T-phase (P42/nmc) HfO₂ (001) film with 6 layers of metal ions and vacuum on both sides, hkl in the 3.6 × 3.6 × 5.2 Å cell setting, 2 HCl/25 Å² adsorbed on each face | HSE06 on r2SCAN+rVV10 geometries (remark: not checked against measurements; sensitive to the arrangement of H; the k-mesh can miss a band edge) | two-surface average ionization energy (IE) 8.69 eV | average electron affinity (EA) of the top and bottom surfaces 3.51 eV | calculated band gap (counting any surface states) 5.17 eV
substrate-free Hf₀.₅Zr₀.₅O₂ film 3 cation layers thick, cut parallel to the (-111) plane of the monoclinic P21/c crystal, alternating Hf and Zr planes, 4 H₂O adsorbed per 44 Å² cell on each surface | one-shot HSE06 on r2SCAN+rVV10 orbitals and geometries (remark: not checked against measurements; some molecules are loosely bound and turn easily; sensitive to the arrangement of H; the k-mesh can miss a band edge) | two-surface average ionization energy (IE) 6.36 eV | average electron affinity (EA) of the top and bottom surfaces 0.65 eV | calculated band gap (counting any surface states) 5.71 eV
a free-standing (010) film of 2 cation layers cut from polar orthorhombic (Pca21) ZrO2, polar axis c, with 2 × (O replaced by 2 F) on each face per 27 Å² cell | one-shot HSE06 on r2SCAN+rVV10 orbitals and geometries (remark: not checked against measurements; the film left that phase as it relaxed, and what it became depends on the search; the k-mesh can miss a band edge) | two-surface average ionization energy (IE) 8.72 eV | average electron affinity (EA) of the top and bottom surfaces 2.75 eV | calculated band gap (counting any surface states) 5.97 eV